ordered NiGe0.125Si0.875 (Cm), biaxially strained by +1.6% in the (001) plane, cell otherwise fixed; GFN1-xTB (tight binding) (remark: doubtful: it relaxed to a cell whose proportions differ from the given one's by over 8%); strain-induced change in total energy: 4.185 meV atom⁻¹; direction-averaged in-plane stress σip (positive for tension): 2.457 GPa
GaSb (gallium antimonide) (I-4m2), under uniaxial strain of -1.5% in the [110] direction; RPBE; cell volume per atom: 25.3 Å^3/atom
In4Br7 (R-3m); DFT (PBEsol); enthalpy of formation: -0.85 eV per atom
BeCd2HgTe4 (Pm), biaxially strained by -1.5% in the (010) plane; AM05; orientationally averaged effective hole mass (harmonic average): 0.174 m_0